Calculated properties

CsGaSe2 [I-4m2] was studied in DFT-r2SCAN, where its crystallographic density D_x equals 5.04 g cm⁻³ and its atomization energy per atom equals 3.21 eV/atom.

Within DFT-r2SCAN, UAl2Si [P4/mmm] is found to have an E_form of -0.32 eV/atom.